Simulation summary

At the r2SCAN meta-GGA level, LiCuF4 (space group P2_1/c) shows an rms displacement of Li along the a axis at 298 K of 0.193 angstrom, a Li rms displacement from equilibrium along b, ⟨u_b²⟩^(1/2), at 298 K of 0.199 angstrom, a u_rms,∥c(Li, 298 K) of 0.184 angstrom, an rms displacement of Cu along the a axis at 298 K of 0.096 angstrom, a Cu rms displacement from equilibrium along b, ⟨u_b²⟩^(1/2), at 298 K of 0.099 angstrom and a u_rms,∥c(Cu, 298 K) of 0.091 angstrom.
At the r2SCAN meta-GGA level, LiNdTi2O6 (space group Pmc2_1) shows an rms displacement of Ti along the a axis at 298 K of 0.064 angstrom, a Ti rms displacement from equilibrium along b, ⟨u_b²⟩^(1/2), at 298 K of 0.064 angstrom, a u_rms,∥c(Ti, 298 K) of 0.061 angstrom, an rms displacement of O along the a axis at 298 K of 0.077 angstrom, an O rms displacement from equilibrium along b, ⟨u_b²⟩^(1/2), at 298 K of 0.076 angstrom and a u_rms,∥c(O, 298 K) of 0.079 angstrom.
According to r²SCAN+U, VSiO3 (space group C2/c) has an rms displacement of O along the a axis at 298 K of 0.073 angstrom, an O rms displacement from equilibrium along b, ⟨u_b²⟩^(1/2), at 298 K of 0.074 angstrom and a u_rms,∥c(O, 298 K) of 0.071 angstrom.
At the r²SCAN+U level, MnZr2TaO8 (space group C2/m) shows an rms displacement of Ta along the a axis at 298 K of 0.064 angstrom, a Ta rms displacement from equilibrium along b, ⟨u_b²⟩^(1/2), at 298 K of 0.059 angstrom, a u_rms,∥c(Ta, 298 K) of 0.064 angstrom, an rms displacement of O along the a axis at 298 K of 0.082 angstrom, an O rms displacement from equilibrium along b, ⟨u_b²⟩^(1/2), at 298 K of 0.082 angstrom and a u_rms,∥c(O, 298 K) of 0.075 angstrom.
At the r2SCAN meta-GGA level, Nb2V2C3 (space group C2/m) shows an rms displacement of Nb along the a axis at 298 K of 0.051 angstrom, a Nb rms displacement from equilibrium along b, ⟨u_b²⟩^(1/2), at 298 K of 0.049 angstrom, a u_rms,∥c(Nb, 298 K) of 0.054 angstrom, an rms displacement of V along the a axis at 298 K of 0.056 angstrom, a V rms displacement from equilibrium along b, ⟨u_b²⟩^(1/2), at 298 K of 0.053 angstrom and a u_rms,∥c(V, 298 K) of 0.052 angstrom.
According to r2SCAN meta-GGA, Y5ScN6 (space group C2/m) has an rms displacement of N along the a axis at 298 K of 0.071 angstrom, a N rms displacement from equilibrium along b, ⟨u_b²⟩^(1/2), at 298 K of 0.072 angstrom and a u_rms,∥c(N, 298 K) of 0.072 angstrom.
According to r2SCAN meta-GGA, ZnGaAlS4 (space group I-4) has a u_rms,∥c(S, 298 K) of 0.093 angstrom and an rms vibrational amplitude of sulfur in a direction perpendicular to c at 298 K of 0.093 angstrom.
According to r²SCAN+rVV10, CuC4N2H4Cl2 (space group C2/m) has an rms displacement of Cu along the a axis at 298 K of 0.145 angstrom, a Cu rms displacement from equilibrium along b, ⟨u_b²⟩^(1/2), at 298 K of 0.084 angstrom, a u_rms,∥c(Cu, 298 K) of 0.151 angstrom, an rms displacement of C along the a axis at 298 K of 0.129 angstrom, a C rms displacement from equilibrium along b, ⟨u_b²⟩^(1/2), at 298 K of 0.096 angstrom and a u_rms,∥c(C, 298 K) of 0.159 angstrom.
At the r2SCAN meta-GGA level, Mg5ZnO6 (space group C2/m) shows an rms displacement of O along the a axis at 298 K of 0.064 angstrom, an O rms displacement from equilibrium along b, ⟨u_b²⟩^(1/2), at 298 K of 0.064 angstrom and a u_rms,∥c(O, 298 K) of 0.064 angstrom.
According to r²SCAN+U, Mg4VO5 (space group I4/m) has a u_rms,∥c(Mg, 298 K) of 0.064 angstrom, an rms vibrational amplitude of magnesium in a direction perpendicular to c at 298 K of 0.063 angstrom, a u_rms,∥c(V, 298 K) of 0.052 angstrom, an rms vibrational amplitude of vanadium in a direction perpendicular to c at 298 K of 0.054 angstrom, a u_rms,∥c(O, 298 K) of 0.064 angstrom and an rms vibrational amplitude of oxygen in a direction perpendicular to c at 298 K of 0.063 angstrom.
According to r2SCAN meta-GGA, Na2Zn2Si2O7 (space group Ama2) has an rms displacement of Si along the a axis at 298 K of 0.069 angstrom, a Si rms displacement from equilibrium along b, ⟨u_b²⟩^(1/2), at 298 K of 0.078 angstrom, a u_rms,∥c(Si, 298 K) of 0.072 angstrom, an rms displacement of O along the a axis at 298 K of 0.096 angstrom, an O rms displacement from equilibrium along b, ⟨u_b²⟩^(1/2), at 298 K of 0.098 angstrom and a u_rms,∥c(O, 298 K) of 0.089 angstrom.
According to r²SCAN+U, NiPt2O6 (space group P-31m) has a u_rms,∥c(Ni, 298 K) of 0.074 angstrom, an rms vibrational amplitude of nickel in a direction perpendicular to c at 298 K of 0.066 angstrom, a u_rms,∥c(Pt, 298 K) of 0.058 angstrom, an rms vibrational amplitude of platinum in a direction perpendicular to c at 298 K of 0.052 angstrom, a u_rms,∥c(O, 298 K) of 0.078 angstrom and an rms vibrational amplitude of oxygen in a direction perpendicular to c at 298 K of 0.071 angstrom.
At the r2SCAN meta-GGA level, YOF (space group Pnma) shows an rms displacement of F along the a axis at 298 K of 0.092 angstrom, a F rms displacement from equilibrium along b, ⟨u_b²⟩^(1/2), at 298 K of 0.099 angstrom and a u_rms,∥c(F, 298 K) of 0.130 angstrom.
According to r2SCAN meta-GGA, Hf2Pt2InBi (space group I-42d) has a u_rms,∥c(Hf, 298 K) of 0.065 angstrom, an rms vibrational amplitude of hafnium in a direction perpendicular to c at 298 K of 0.065 angstrom, a u_rms,∥c(Pt, 298 K) of 0.067 angstrom, an rms vibrational amplitude of platinum in a direction perpendicular to c at 298 K of 0.067 angstrom, a u_rms,∥c(In, 298 K) of 0.070 angstrom and an rms vibrational amplitude of indium in a direction perpendicular to c at 298 K of 0.072 angstrom.
According to r2SCAN meta-GGA, Rb2Ti(IO3)6 (space group R-3) has a u_rms,∥c(O, 298 K) of 0.133 angstrom and an rms vibrational amplitude of oxygen in a direction perpendicular to c at 298 K of 0.132 angstrom.
At the r²SCAN+rVV10 level, KSn(C2O4)F (space group P21/c) shows an rms displacement of F along the a axis at 298 K of 0.138 angstrom, a F rms displacement from equilibrium along b, ⟨u_b²⟩^(1/2), at 298 K of 0.180 angstrom and a u_rms,∥c(F, 298 K) of 0.150 angstrom.
At the r2SCAN meta-GGA level, CaNiGe (space group P4/nmm) shows a u_rms,∥c(Ca, 298 K) of 0.093 angstrom, an rms vibrational amplitude of calcium in a direction perpendicular to c at 298 K of 0.094 angstrom, a u_rms,∥c(Ni, 298 K) of 0.099 angstrom, an rms vibrational amplitude of nickel in a direction perpendicular to c at 298 K of 0.115 angstrom, a u_rms,∥c(Ge, 298 K) of 0.104 angstrom and an rms vibrational amplitude of germanium in a direction perpendicular to c at 298 K of 0.090 angstrom.
According to r2SCAN meta-GGA, Cu4(NH3)(CN2)2 (space group P63mc) has a u_rms,∥c(H, 298 K) of 0.186 angstrom and an rms vibrational amplitude of hydrogen in a direction perpendicular to c at 298 K of 0.215 angstrom.
At the r2SCAN meta-GGA level, CsPb (space group I41/acd) shows a u_rms,∥c(Cs, 298 K) of 0.204 angstrom, an rms vibrational amplitude of cesium in a direction perpendicular to c at 298 K of 0.200 angstrom, a u_rms,∥c(Pb, 298 K) of 0.175 angstrom and an rms vibrational amplitude of lead in a direction perpendicular to c at 298 K of 0.176 angstrom.
According to r2SCAN meta-GGA, PrCo(CN)6 (space group P6_3/mmc) has a u_rms,∥c(Pr, 298 K) of 0.090 angstrom, an rms vibrational amplitude of praseodymium in a direction perpendicular to c at 298 K of 0.092 angstrom, a u_rms,∥c(Co, 298 K) of 0.087 angstrom, an rms vibrational amplitude of cobalt in a direction perpendicular to c at 298 K of 0.096 angstrom, a u_rms,∥c(C, 298 K) of 0.122 angstrom and an rms vibrational amplitude of carbon in a direction perpendicular to c at 298 K of 0.137 angstrom.
At the r2SCAN meta-GGA level, CuGaTeS (space group Cc) shows an rms displacement of Cu along the a axis at 298 K of 0.122 angstrom, a Cu rms displacement from equilibrium along b, ⟨u_b²⟩^(1/2), at 298 K of 0.121 angstrom, a u_rms,∥c(Cu, 298 K) of 0.120 angstrom, an rms displacement of Ga along the a axis at 298 K of 0.099 angstrom, a Ga rms displacement from equilibrium along b, ⟨u_b²⟩^(1/2), at 298 K of 0.098 angstrom and a u_rms,∥c(Ga, 298 K) of 0.096 angstrom.
According to r2SCAN meta-GGA, TiV2C2 (space group Immm) has an rms displacement of C along the a axis at 298 K of 0.056 angstrom, a C rms displacement from equilibrium along b, ⟨u_b²⟩^(1/2), at 298 K of 0.057 angstrom and a u_rms,∥c(C, 298 K) of 0.060 angstrom.
According to r2SCAN meta-GGA, β-Gd2B4O9 has an rms displacement of Gd along the a axis at 298 K of 0.064 angstrom, a Gd rms displacement from equilibrium along b, ⟨u_b²⟩^(1/2), at 298 K of 0.062 angstrom, a u_rms,∥c(Gd, 298 K) of 0.059 angstrom, an rms displacement of B along the a axis at 298 K of 0.062 angstrom, a B rms displacement from equilibrium along b, ⟨u_b²⟩^(1/2), at 298 K of 0.064 angstrom and a u_rms,∥c(B, 298 K) of 0.063 angstrom.
According to r2SCAN meta-GGA, LaCrS3 (space group Pnma) has an rms displacement of S along the a axis at 298 K of 0.080 angstrom, a S rms displacement from equilibrium along b, ⟨u_b²⟩^(1/2), at 298 K of 0.077 angstrom and a u_rms,∥c(S, 298 K) of 0.079 angstrom.
According to r2SCAN meta-GGA, KNaSmNbO5 (space group P4/nmm) has a u_rms,∥c(K, 298 K) of 0.221 angstrom, an rms vibrational amplitude of potassium in a direction perpendicular to c at 298 K of 0.124 angstrom, a u_rms,∥c(Na, 298 K) of 0.093 angstrom, an rms vibrational amplitude of sodium in a direction perpendicular to c at 298 K of 0.092 angstrom, a u_rms,∥c(Sm, 298 K) of 0.085 angstrom and an rms vibrational amplitude of samarium in a direction perpendicular to c at 298 K of 0.070 angstrom.
According to r²SCAN+U, MgFeAlO4 (space group P4122) has a u_rms,∥c(Mg, 298 K) of 0.068 angstrom, an rms vibrational amplitude of magnesium in a direction perpendicular to c at 298 K of 0.067 angstrom, a u_rms,∥c(Fe, 298 K) of 0.063 angstrom, an rms vibrational amplitude of iron in a direction perpendicular to c at 298 K of 0.062 angstrom, a u_rms,∥c(Al, 298 K) of 0.060 angstrom and an rms vibrational amplitude of aluminum in a direction perpendicular to c at 298 K of 0.060 angstrom.
According to r²SCAN+rVV10, Ag2ZnSiTe4 (space group I-42m) has a u_rms,∥c(Ag, 298 K) of 0.166 angstrom, an rms vibrational amplitude of silver in a direction perpendicular to c at 298 K of 0.184 angstrom, a u_rms,∥c(Zn, 298 K) of 0.148 angstrom, an rms vibrational amplitude of zinc in a direction perpendicular to c at 298 K of 0.140 angstrom, a u_rms,∥c(Si, 298 K) of 0.112 angstrom and an rms vibrational amplitude of silicon in a direction perpendicular to c at 298 K of 0.111 angstrom.
At the r2SCAN meta-GGA level, Ba3MgGe2 (space group Ibam) shows an rms displacement of Ge along the a axis at 298 K of 0.116 angstrom, a Ge rms displacement from equilibrium along b, ⟨u_b²⟩^(1/2), at 298 K of 0.124 angstrom and a u_rms,∥c(Ge, 298 K) of 0.124 angstrom.
According to r2SCAN meta-GGA, PbDyCuSe3 (space group Pnma) has an rms displacement of Pb along the a axis at 298 K of 0.196 angstrom, a Pb rms displacement from equilibrium along b, ⟨u_b²⟩^(1/2), at 298 K of 0.179 angstrom, a u_rms,∥c(Pb, 298 K) of 0.151 angstrom, an rms displacement of Dy along the a axis at 298 K of 0.095 angstrom, a Dy rms displacement from equilibrium along b, ⟨u_b²⟩^(1/2), at 298 K of 0.086 angstrom and a u_rms,∥c(Dy, 298 K) of 0.109 angstrom.
At the r2SCAN meta-GGA level, thulium disilicate (space group C2/m) shows an rms displacement of Tm along the a axis at 298 K of 0.060 angstrom, a Tm rms displacement from equilibrium along b, ⟨u_b²⟩^(1/2), at 298 K of 0.062 angstrom, a u_rms,∥c(Tm, 298 K) of 0.071 angstrom, an rms displacement of Si along the a axis at 298 K of 0.059 angstrom, a Si rms displacement from equilibrium along b, ⟨u_b²⟩^(1/2), at 298 K of 0.068 angstrom and a u_rms,∥c(Si, 298 K) of 0.059 angstrom.
At the r2SCAN meta-GGA level, ZnP2S6 (space group C2/c) shows an rms displacement of S along the a axis at 298 K of 0.112 angstrom, a S rms displacement from equilibrium along b, ⟨u_b²⟩^(1/2), at 298 K of 0.122 angstrom and a u_rms,∥c(S, 298 K) of 0.120 angstrom.
At the r²SCAN+U level, KMn(CO3)F (space group P-6c2) shows a u_rms,∥c(K, 298 K) of 0.112 angstrom, an rms vibrational amplitude of potassium in a direction perpendicular to c at 298 K of 0.141 angstrom, a u_rms,∥c(Mn, 298 K) of 0.091 angstrom, an rms vibrational amplitude of manganese in a direction perpendicular to c at 298 K of 0.117 angstrom, a u_rms,∥c(C, 298 K) of 0.111 angstrom and an rms vibrational amplitude of carbon in a direction perpendicular to c at 298 K of 0.095 angstrom.